Calculated properties

Calculations on Ba3SrO4 (Cmmm) with MGGAC yield a harmonic mean of the directional hole effective masses of 1.021 m0.
With r²SCAN+D3(BJ), we obtain for ErSBr (Pmmn, orthorhombic) a theoretical energy band gap of 0.8 eV.
Calculations on Mn$_3$Pt (P6$_3$/mmc, hexagonal) with GGA-PBEsol yield a ρ of 13.01 g/cm^3, an average nearest-neighbor distance ⟨d$_{NN}$⟩ of 2.401 Å, an a of 5.151 Å, a lattice parameter c of 4.000 Å and a mean distance between the platinum site and the 12 closest atoms of 2.577 Å.
With vdW-DF-cx, we obtain for ordered Cd$_{0.5}$Zn$_{0.5}$S (P$\bar{4}$m2, tetragonal) a mean atomic volume of 22 A^3/atom.
With GGA-PBEsol, we obtain for FeCo$_2$Pt$_5$Ni$_2$ (P2/m, monoclinic) a bulk modulus B of 248 GPa.
Calculations on Nb$_4$Ta$_3$Mo$_2$ (P$\bar{3}$m1, trigonal) (in the Nb$_4$W$_3$Mo$_2$ lattice) with HSE06 hybrid DFT yield a theoretical energy band gap of 0.0 eV.
Calculations on MoIrRh3Ni3 (P-4m2) with MACE-MPA-0 (machine-learned potential) yield a c$_{44}$ of 132.4 GPa, a Poisson's ratio (Voigt–Reuss–Hill average) of 0.312, a v$_L$ (polycrystal) of 5.735 km s⁻¹, an aggregate shear-wave velocity V$_S$ of 2.999 km s⁻¹ and a Debye temperature from elastic constants of 421.6 K.
Calculations on In$_2$Ga$_4$SeS$_5$ (Cm, monoclinic) (under +3.6% shear between [010] and [100]) with GW (G0W0@r²SCAN) yield a theoretical energy band gap of 2.3 eV.
Calculations on TiRuPtZn (F$\bar{4}$3m, cubic) with MACE-MPA-0 (machine-learned potential) yield a mean atomic volume of 14 A^3/atom.
With rev-vdW-DF2, we obtain for WPd$_2$Se$_6$ (C2/m, monoclinic) a theoretical energy band gap of 0.0 eV.
With r2SCAN meta-GGA, we obtain for PdPtCu$_2$O$_4$ (P2/m, monoclinic) a mean atomic volume of 11 A^3/atom.
With vdW-DF-cx, we obtain for VPd (P4/mmm, tetragonal) an electronic DOS in a window of about ±0.4 eV centered on the Fermi energy of 1.019 states/eV per atom.
Calculations on Zr$_2$WRu$_3$Si$_3$ (Amm2, orthorhombic) with GGA-PBEsol yield a formation energy of -0.8 eV per atom.
With r2SCAN meta-GGA, we obtain for ordered Mg$_{0.25}$Zn$_{0.75}$S$_{0.5}$Te$_{0.5}$ (R3m, rhombohedral) a formation energy of -0.8 eV per atom.
With r2SCAN meta-GGA, we obtain for BiTlSeTe (P$\bar{6}$m2, hexagonal) a c$_{13}$ of 24.36 GPa, a c$_{33}$ of 53.37 GPa, a c$_{44}$ of 19.26 GPa, a Poisson's ratio (Voigt–Reuss–Hill average) of 0.291, a v$_L$ (polycrystal) of 2.737 km s⁻¹ and an aggregate shear-wave velocity V$_S$ of 1.487 km s⁻¹.
Calculations on CaMgPH (P63mc) with DFT-LDA yield a formation energy of -0.9 eV per atom.